Calculated properties

Formula; Symmetry; Method; Resistivity from phonons at 300 K (in the basal plane) [μΩ cm]; Resistivity from phonons at 300 K (along c) [μΩ cm]; Electron-phonon coupling constant λ; Electrons' mean free path at 300 K [nm]
HfAgZn; No. 187; r²SCAN; 53.82; 15.75; 0.615; 4.255
SrPdP; No. 187; r²SCAN; 15.22; 214.5; 0.453; 7.047